Computed values

compound	symmetry	case	method	remark	highest optical phonon frequency at Γ [cm-1]
hafnium titanium oxide HfTiO$_4$	No. 115	in the unit cell of HfZrO$_4$	DFT-PBE	without LO-TO splitting	615
rubidium lutetium selenide RbLuSe$_2$	No. 166	-	revPBE+D3	without LO-TO splitting	174